Simulation summary

crystal; symmetry; case; functional; result
Co2AuS4; I41/amd; Mn substituting for Co, 1 in 8; GGA-PBEsol; "length of lattice vector a 6.784 Å; unit cell dimension c 9.591 Å; average nearest-neighbor distance at the 6-coordinate dopant site 2.294 Å; change in cell volume per atom 1.064 %"
Ta2O5; Cmmm; Zr substituting for Ta, 1 in 8; r²SCAN; "length of lattice vector a 3.866 Å; b-axis lattice constant 13.14 Å; unit cell dimension c 3.882 Å; average nearest-neighbor distance at the 6-coordinate dopant site 2.088 Å; change in cell volume per atom 1.598 %"
Y5As3; P63/mcm; Sc substituting for Y (15-fold site), 1 in 20; r²SCAN; "length of lattice vector a 8.479 Å; unit cell dimension c 6.110 Å; average nearest-neighbor distance at the 15-coordinate dopant site 3.432 Å; change in cell volume per atom -0.838 %"
Si6CGe5; C2; -; r²SCAN; "length of lattice vector a 11.89 Å; b-axis lattice constant 5.333 Å; unit cell dimension c 7.562 Å; crystal density 3.965 g/cm3; mean nearest-neighbor separation 2.194 Å; ∠(a, c) of the conventional cell 108.2 degrees"
AlGa6N2P5; Cm, #8; tin replacing gallium (Sn_Ga) (site 3 of 6), substituted fraction x = 1/12; r²SCAN; "length of lattice vector a 12.09 Å; b-axis lattice constant 3.726 Å; unit cell dimension c 11.06 Å; average nearest-neighbor distance at the 4-coordinate dopant site 2.481 Å; change in cell volume per atom 2.318 %"
AuPt2Ba6; P-31m, #162; yttrium replacing barium (Y_Ba), substituted fraction x = 1/18; r²SCAN; "length of lattice vector a 7.990 Å; unit cell dimension c 7.605 Å; average nearest-neighbor distance at the 3-coordinate dopant site 2.819 Å; change in cell volume per atom -2.119 %"
LaRbSe2; R-3m, #166; bromine replacing selenium (Br_Se), 3.12% Br-doped; r²SCAN; "length of lattice vector a 4.462 Å; unit cell dimension c 23.84 Å; average nearest-neighbor distance at the 3-coordinate dopant site 3.235 Å; change in cell volume per atom -0.160 %"
Sn2Zn; I4/mcm, #140; -; r²SCAN; "length of lattice vector a 7.379 Å; unit cell dimension c 5.105 Å"
InGa3As2Sb2; C2; -; r²SCAN; "length of lattice vector a 13.36 Å; b-axis lattice constant 6.011 Å; unit cell dimension c 6.020 Å"
Ru3Ir2Co; P-3m1; Pt substituting for Ir, 12.5% Pt; GGA-PBEsol; "length of lattice vector a 2.663 Å; unit cell dimension c 12.91 Å; average nearest-neighbor distance at the 12-coordinate dopant site 2.690 Å; change in cell volume per atom 0.248 %"
CdCu2SiS2Te2; C2, #5; bismuth replacing tellurium (Bi_Te), substituted fraction x = 1/8; r²SCAN; "length of lattice vector a 12.33 Å; b-axis lattice constant 5.799 Å; unit cell dimension c 5.813 Å; average nearest-neighbor distance at the 4-coordinate dopant site 2.704 Å; change in cell volume per atom 0.496 %"
ZnMn3C2; P6_3/mmc, #194; chromium replacing manganese (Cr_Mn) (3-fold site), substituted fraction x = 1/24; r²SCAN; "length of lattice vector a 2.897 Å; unit cell dimension c 17.34 Å; average nearest-neighbor distance at the 3-coordinate dopant site 1.925 Å; change in cell volume per atom 0.352 %"
GeGa4Se7; Pc; -; r²SCAN; "length of lattice vector a 7.564 Å; b-axis lattice constant 6.780 Å; unit cell dimension c 13.12 Å"
GaRh9W2; P4/mmm, #123; tantalum replacing tungsten (Ta_W), substituted fraction x = 1/8; r²SCAN; "length of lattice vector a 3.831 Å; unit cell dimension c 11.47 Å; average nearest-neighbor distance at the 12-coordinate dopant site 2.721 Å; change in cell volume per atom 0.208 %"
D022 titanium trialuminide; -; indium replacing titanium (In_Ti), substituted fraction x = 1/16; r²SCAN; "length of lattice vector a 3.853 Å; unit cell dimension c 8.513 Å; average nearest-neighbor distance at the 12-coordinate dopant site 2.907 Å; change in cell volume per atom 0.975 %"
ScI3; -; sheet; HSE; "length of lattice vector a 7.307 Å; thickness excluding van der Waals radii 3.340 Å"